{"formula": "a-HfO₂ (6.7 OH/nm²)", "case": "reaction [C4H9S]* + GaMe3 → Me* + [C4H9S]GaMe2 (GaMe3 = trimethylgallium) at a full inhibitor layer of butanethiol (bound by BuSH + OH* → C4H9S* + H2O; 3.3 per nm²), less one molecule per cell,, supercell area 1.19 nm², p_gas = 10 Pa", "xc": "transition-state theory on HSE06-D3(BJ)//r2SCAN+rVV10", "remark": "not checked against measurements; no saddle was found; one patch of a glass that a learned potential made; the products lie above the transition state; with estimated vibrations", "log10 of the net rate per site in s⁻¹ at 150 °C, ignoring competing reactions": -18.0, "log10 of the net rate per site in s⁻¹ at 250 °C, ignoring competing reactions": -13.4, "log10 of the net rate per site in s⁻¹ at 350 °C, ignoring competing reactions": -10.3}
{"formula": "W (110), bare", "case": "MoCl5 adsorbed on a full inhibitor layer of benzoic acid (bound by PhCOOH → C7H5O2* + ½ H2; 2.0 per nm²), supercell area 1.48 nm², p_gas = 10 Pa", "xc": "transition-state theory on rev-vdW-DF2//r2SCAN+rVV10", "remark": "not checked against measurements; the inhibitors move aside, over an unknown barrier; with estimated vibrations", "log10 of the equilibrium fractional coverage by the intact molecule at 400 °C, ignoring reactions": -4.0}